Computed values

Calculations on Ga-site Hf (Hf_Ga) in GaN (charge +1) with HSE (remark: from a small supercell, whose images affect the defect strongly) yield a Hf–N distance to the 3 nearest N neighbors of 2.02 Å, a spring constant along the Hf–N axis for each of the 3 nearest N atoms of 15.8 eV/Å², an interatomic distance r(Hf–N) to the 4th closest N atom of 2.04 Å and a Hf–N stretching force constant for the 4th nearest N atom of 14.2 eV/Å².